## Cr4FeGaSi2 (space group I4/mcm, tetragonal)
DFT-PBEsol results
D_calc: 6.92 g/cc
total DOS at the Fermi energy: 0.80 per eV per atom

## RbPdAuCl4 (space group C2/m, monoclinic)
DFT-r2SCAN results
D_calc: 4.08 g/cc
signed distance to the hull of all other phases (positive above): 44 meV atom⁻¹
cohesive energy E_c: 2.94 eV/atom

## CsFeBr4 (space group I4_1/a, tetragonal)
r²SCAN+rVV10 results
D_calc: 3.70 g/cc
signed distance to the hull of all other phases (positive above): 39 meV atom⁻¹
cohesive energy E_c: 3.13 eV/atom

## Cs2FeO(PO4) (space group Cc, monoclinic)
r²SCAN+U results
D_calc: 4.13 g/cc

## (NS2F4)(BrF2) (space group P1, triclinic)
rev-vdW-DF2 results
D_calc: 2.46 g/cc
signed distance to the hull of all other phases (positive above): 230 meV atom⁻¹

## Ba(ClO4)2 (space group Fddd)
DFT-r2SCAN results
D_calc: 3.64 g/cc
signed distance to the hull of all other phases (positive above): 81 meV atom⁻¹
cohesive energy E_c: 3.23 eV/atom
observed: Ba(ClO4)2 (hexagonal): density 3.681 g/cm³ (298 K)

## MgZrCl6 (space group P-31m, trigonal)
DFT-PBE results
D_calc: 2.44 g/cc
cohesive energy E_c: 3.84 eV/atom

## MgPb2As2 (space group R-3m, rhombohedral)
r²SCAN+rVV10 results
D_calc: 7.46 g/cc
cohesive energy E_c: 3.11 eV/atom
total DOS at the Fermi energy: 0.158 per eV per atom

## CsRb2BiF6 (space group P2_1, monoclinic)
DFT-r2SCAN results
D_calc: 4.64 g/cc
signed distance to the hull of all other phases (positive above): 6 meV atom⁻¹
cohesive energy E_c: 3.81 eV/atom

## MnF3 (space group P312, trigonal)
r²SCAN+U results
D_calc: 3.12 g/cc
signed distance to the hull of all other phases (positive above): 123 meV atom⁻¹
observed: MnF3 (triclinic, distorted rhombohedral, P-1): density 3.66 g/cm³ (powder, X-ray diffraction)

## Ta2V3Ga (space group P6_3/mmc, hexagonal)
DFT-r2SCAN results
D_calc: 10.86 g/cc
signed distance to the hull of all other phases (positive above): 21 meV atom⁻¹
cohesive energy E_c: 5.66 eV/atom
total DOS at the Fermi energy: 1.12 per eV per atom

## Sr2CoNCl2 (space group Immm, orthorhombic)
r²SCAN+rVV10 results
D_calc: 4.34 g/cc
cohesive energy E_c: 4.42 eV/atom

## goethite (FeO(OH)) (space group Pnma, orthorhombic)
r²SCAN+U results
D_calc: 4.23 g/cc
signed distance to the hull of all other phases (positive above): -13 meV atom⁻¹
observed: density 4.3 g/cm³ (goethite, specific gravity)

## Zr5Bi3 (space group P6_3/mcm, hexagonal)
DFT-r2SCAN results
D_calc: 9.38 g/cc
signed distance to the hull of all other phases (positive above): 35 meV atom⁻¹
cohesive energy E_c: 4.80 eV/atom
total DOS at the Fermi energy: 0.68 per eV per atom

## CsAlTiO4 (space group Imm2, orthorhombic)
DFT-r2SCAN results
D_calc: 3.50 g/cc
signed distance to the hull of all other phases (positive above): 13 meV atom⁻¹
cohesive energy E_c: 5.96 eV/atom

## Mn2PtTiO6 (space group R3, rhombohedral)
r²SCAN+U results
D_calc: 6.86 g/cc

## LaTcAsO (space group P4/nmm, tetragonal)
DFT-r2SCAN results
D_calc: 7.36 g/cc
signed distance to the hull of all other phases (positive above): -52 meV atom⁻¹
cohesive energy E_c: 5.95 eV/atom
total DOS at the Fermi energy: 0.29 per eV per atom

## Gd2ScCu (space group I4/mmm, tetragonal)
DFT-PBE results
D_calc: 7.12 g/cc
signed distance to the hull of all other phases (positive above): 249 meV atom⁻¹
cohesive energy E_c: 3.65 eV/atom
total DOS at the Fermi energy: 0.86 per eV per atom

## ZrTaIr2 (space group Cmcm)
DFT-PBE results
D_calc: 15.29 g/cc
signed distance to the hull of all other phases (positive above): 40 meV atom⁻¹
cohesive energy E_c: 7.95 eV/atom
total DOS at the Fermi energy: 0.84 per eV per atom

## MgFe4MoO8 (space group P-1)
r²SCAN+U results
D_calc: 5.08 g/cc

## CsTl2CuF5 (space group P4/mbm, tetragonal)
DFT-r2SCAN results
D_calc: 6.74 g/cc
signed distance to the hull of all other phases (positive above): 28 meV atom⁻¹
cohesive energy E_c: 3.58 eV/atom

## Sc3NiSi6 (space group Amm2, orthorhombic)
DFT-r2SCAN results
D_calc: 3.72 g/cc
signed distance to the hull of all other phases (positive above): 39 meV atom⁻¹
cohesive energy E_c: 5.10 eV/atom
total DOS at the Fermi energy: 0.40 per eV per atom

## Ca2As (space group I4/mmm, tetragonal)
DFT-r2SCAN results
D_calc: 3.14 g/cc
signed distance to the hull of all other phases (positive above): 46 meV atom⁻¹
cohesive energy E_c: 3.47 eV/atom

## KIrP2 (space group I-42d, tetragonal)
DFT-r2SCAN results
D_calc: 4.72 g/cc
signed distance to the hull of all other phases (positive above): 362 meV atom⁻¹
cohesive energy E_c: 4.03 eV/atom
total DOS at the Fermi energy: 0.67 per eV per atom